1. non-crystalline Si–Al–O–N (25.7 at.% Si, 15.8 at.% Al, 25.1 at.% O and 33.3 at.% N): r²SCAN with HSE06's shift (remark: a learned potential made the glass) calculated band gap energy by the Tauc method 4.99 eV, index of refraction (n) for 633 nm light 1.853